Computed values

Crystal	System	Functional	Remark	Energy of the molecule beside the bond before it reacts (relative to the free gas and the empty glass) [eV]
borophosphosilicate glass (BPSG) with 3 B and 2 P atoms per 14 Si atoms (Si28B6P4O75 cell)	reaction B-O + HCl → B-Cl + H-O of one molecule with one B-O bond, at one 1.38 Å bond picked as typical, with the attacked B bonded to 3 O, and the leaving O to 1 B and 1 P at an angle of 142° to the bond	r²SCAN on r²SCAN+rVV10 geometries	not checked against measurements; the glass is a bond-switching model	0.08
hydrogenated amorphous silicon carbon nitride (SiCN:H) with 39 at.% H (model composition Si36N22C28H54)	reaction Si-CH3 + H2O → Si-OH + CH4 of one molecule with one Si-CH3 bond, at one 1.87 Å bond picked as typical, with the attacked Si bonded to 1 H and 3 C, and the leaving C to 3 H and 1 Si at angles of 105°, 113° and 114° to the bond	PBE0-D3(BJ) on r²SCAN+rVV10 geometries	not checked against measurements; the glass is a bond-switching model	-0.41
a-SiOCN containing 11 at.% H (Si40O40N18C10H14 cell)	reaction Si-O + HF → Si-F + H-O of one molecule with one Si-O bond, at one 1.63 Å bond picked as typical, with the attacked Si bonded to 2 O, 1 N and 1 C, and the leaving O to 2 Si at an angle of 126° to the bond	PBE0-D3(BJ) on r²SCAN+rVV10 geometries	not checked against measurements; the glass is a bond-switching model	-0.70
ZrO2 in non-crystalline form	reaction Zr-O + NH3 → Zr-NH2 + H-O of one molecule with one Zr-O bond, at one 2.18 Å bond picked for a low product, with the attacked Zr bonded to 6 O, and the leaving O to 4 Zr at angles of 100°, 103° and 106° to the bond	PBE0-D3(BJ) on r²SCAN+rVV10 geometries	not checked against measurements; a learned potential made the glass; other bonds change too; the search is unsure in glasses with a metal	-0.08
SiO2 in non-crystalline form	reaction Si-O + H2O → Si-OH + H-O of one molecule with one Si-O bond, at one 1.61 Å bond picked for a low transition state, with the attacked Si bonded to 4 O, and the leaving O to 2 Si at an angle of 132° to the bond	PBE0-D3(BJ) on r²SCAN+rVV10 geometries	not checked against measurements; a learned potential made the glass	-0.33
hydrogenated amorphous silicon nitride (SiN:H) with 20% H (modelled as Si44N62H26)	reaction Si-N + H2S → Si-SH + H-N of one molecule with one Si-N bond, at one 1.79 Å bond picked for a low transition state, for a low product and as typical, with the attacked Si bonded to 1 H and 3 N, and the leaving N to 1 H and 2 Si at angles of 109° and 136° to the bond	r²SCAN on r²SCAN+rVV10 geometries	not checked against measurements; the glass is a bond-switching model; includes a lasting rearrangement of the glass	0.37
hydrogenated amorphous silicon carbide (SiC:H) with 42% H (modelled as Si40C44H60)	reaction Si-Si + HF → Si-F + H-Si of one molecule with one Si-Si bond, at one 2.4 Å bond picked as typical, with the attacked Si bonded to 1 H, 1 C and 2 Si, and the leaving Si to 3 C and 1 Si at angles of 89°, 111° and 119° to the bond	r²SCAN on r²SCAN+rVV10 geometries	not checked against measurements; the glass is a bond-switching model	-0.33
porous organosilica glass (SiCOH) with Me/Si = 2/3 (simulation cell: Si27C18O45H54)	reaction Si-O + NH3 → Si-NH2 + H-O of one molecule with one Si-O bond, at one 1.64 Å bond picked for a low transition state, with the attacked Si bonded to 3 O and 1 C, and the leaving O to 2 Si at an angle of 128° to the bond	r²SCAN+rVV10	not checked against measurements; the glass is a bond-switching model	-0.15